DFT results

r2SCAN, from the optical spectrum gives the yttrium scandium selenide YScSe2 (R3m, #160) a plasma energy of the free electrons of 1.72 eV. DFT (PBEsol) gives the yttrium palladium boride Y2Pd6B (Fm-3m, #225) a calculated band gap of 0.00 eV. DFT (r2SCAN) predicts that the cesium cobalt niobium sulfide CsCo2NbS6 (C2, #5) (temperature: 300) has a lattice thermal conductivity in its best direction at 300 K by the Boltzmann equation in r2SCAN of 1.38 W/(m K), a mean lattice thermal conductivity with one isotope of each element at 300 K by the Boltzmann equation in r2SCAN of 1.04 W/(m K), a share of the heat-carrying phonons' scattering that is by four-phonon collisions at 300 K by the Boltzmann equation in r2SCAN of 11 % and a free path beyond which half of the heat is carried at 300 K by the Boltzmann equation in r2SCAN of 6.0 nm. DFT (r2SCAN) predicts that BaSbClF6 (R3m) has a density of 3.86 g/cm³, an energy above competing phases of 15 meV/atom and a cohesive energy of 4.13 eV/atom. r2SCAN+rVV10 predicts that TiOF2 (P4mm, #99) has a magnetic moment of 0.00 μB/atom. r2SCAN+rVV10 predicts that Li2SbAsTe4 (R-3m, #166) has a formation energy of -0.44 eV/atom. PET-MAD, by classical dynamics at 300 K gives the yttrium nickel carbide YNiC (P42/mmc, #131) (temperature: 1200) a linear thermal expansion at 300 K in dynamics under a universal potential of 7.0 10⁻⁶/K. DFT (r2SCAN) gives Li2CaGeO4 (Pmn21, #31) a formation energy of -2.44 eV/atom.